TaCrC2 [P4/mmm] was studied in optB86b-vdW, where its heat of formation equals -0.23 eV per atom.
cubic V4GaS8 was studied in SCAN (remark: doubtful: it includes the strain energy of another functional's geometry), where its heat of formation equals -1.12 eV per atom.
Within rVV10, Al1 B1 N1 P1 [#156] is found to have a heat of formation of -0.08 eV per atom.
Mo1 O9 W2 [#65] was studied in DFT-PBEsol, where its heat of formation equals -2.11 eV per atom.